Simulation summary

An ordered monolayer of the alcohol C4H10O (R-OH → RO* + ½ H2, R = butyl) on bare Ir(111) (4.49 molecules per nm², 2 per cell) was studied in BEEF-vdW on rev-vdW-DF2 geometries (remark: not checked against measurements), where its surface work function prior to functionalisation equals 5.72 eV.